Computed values

* 4-layer stack of InSe in AbbA CaaC AbbA BccB stacking, sites lettered from the bottom, anions in capitals: HSE06 on r2SCAN+rVV10 geometries (remark: not checked against measurements) share of the conduction band minimum on layer 1 from the bottom 19 %, share of the conduction band minimum on layer 2 from the bottom 29 %, share of the conduction band minimum on layer 3 from the bottom 31 %, share of the conduction band minimum on layer 4 from the bottom 20 %